Within PBEsol+DMFT, SmNi₂P₂ (space group Fmmm) is found to have a largest lasting moment of a d shell in the paramagnet of 0.000 μB, a largest instantaneous moment of a d shell of 0.971 μB and a mass enhancement of the quasiparticles of 1.152.

Within PBEsol+DMFT, Ta₂W₄Mo (space group R3̄m) (uniaxial strain ε = -0.8% along [0001]) is found to have a largest lasting moment of a d shell in the paramagnet of 0.000 μB, a largest instantaneous moment of a d shell of 1.707 μB and a mass enhancement of the quasiparticles of 1.011.

Within PBEsol+DMFT, CoNi₂ (space group I4/mmm) (biaxially strained by +1% in the (001) plane, cell otherwise fixed) is found to have a largest lasting moment of a d shell in the paramagnet of 1.165 μB, a largest instantaneous moment of a d shell of 1.717 μB and a mass enhancement of the quasiparticles of 2.598.

MoIr (space group P6̄m2) was studied in PBEsol+DMFT, where its largest lasting moment of a d shell in the paramagnet equals 0.110 μB, its largest instantaneous moment of a d shell equals 1.768 μB and its mass enhancement of the quasiparticles equals 1.070.

Within PBEsol+DMFT, CuNiCo₄ (space group F4̄3m) (with the lattice vectors of TiNiCo₄) is found to have a largest lasting moment of a d shell in the paramagnet of 1.029 μB, a largest instantaneous moment of a d shell of 1.647 μB and a mass enhancement of the quasiparticles of 2.962.

CrAsSiO (space group P4/nmm) was studied in PBEsol+DMFT, where its largest lasting moment of a d shell in the paramagnet equals 3.871 μB and its largest instantaneous moment of a d shell equals 3.945 μB.

HfCoP (space group P-62m) (on the lattice of NbCoP) was studied in PBEsol+DMFT, where its largest lasting moment of a d shell in the paramagnet equals 0.193 μB, its largest instantaneous moment of a d shell equals 1.384 μB and its mass enhancement of the quasiparticles equals 1.292.

Within PBEsol+DMFT, IrNiPb₄ (space group P4/mmm) is found to have a largest lasting moment of a d shell in the paramagnet of 0.063 μB, a largest instantaneous moment of a d shell of 0.962 μB and a mass enhancement of the quasiparticles of 1.098.

Zr2VAl3 (space group R-3m) was studied in PBEsol+DMFT, where its largest lasting moment of a d shell in the paramagnet equals 0.930 μB, its largest instantaneous moment of a d shell equals 2.147 μB and its mass enhancement of the quasiparticles equals 1.432.

Within PBEsol+DMFT, FeSb₂ (space group Pnnm) is found to have a largest lasting moment of a d shell in the paramagnet of 0.735 μB, a largest instantaneous moment of a d shell of 1.783 μB and a mass enhancement of the quasiparticles of 1.954.

ZrNbAlGa3 (space group R3m) was studied in PBEsol+DMFT, where its largest lasting moment of a d shell in the paramagnet equals 0.091 μB, its largest instantaneous moment of a d shell equals 1.737 μB and its mass enhancement of the quasiparticles equals 1.042.

Within PBEsol+DMFT, CoNiCuSn₂ (space group P3m1) is found to have a largest lasting moment of a d shell in the paramagnet of 0.235 μB, a largest instantaneous moment of a d shell of 1.393 μB and a mass enhancement of the quasiparticles of 1.357.

Within PBEsol+DMFT, WMoGeSi₃ (space group P4/mmm) is found to have a largest lasting moment of a d shell in the paramagnet of 0.000 μB, a largest instantaneous moment of a d shell of 1.681 μB and a mass enhancement of the quasiparticles of 1.033.

Within PBEsol+DMFT, Sc2TiPd3 (space group Cmmm) is found to have a largest lasting moment of a d shell in the paramagnet of 0.293 μB, a largest instantaneous moment of a d shell of 1.648 μB and a mass enhancement of the quasiparticles of 1.129.

Zr₂VFe₃ (space group R3̄m) was studied in PBEsol+DMFT, where its largest lasting moment of a d shell in the paramagnet equals 0.783 μB, its largest instantaneous moment of a d shell equals 1.985 μB and its mass enhancement of the quasiparticles equals 1.877.

Within PBEsol+DMFT, Hf₂ZrTiSi₂ (space group Fmm2) is found to have a largest lasting moment of a d shell in the paramagnet of 0.122 μB, a largest instantaneous moment of a d shell of 1.616 μB and a mass enhancement of the quasiparticles of 1.058.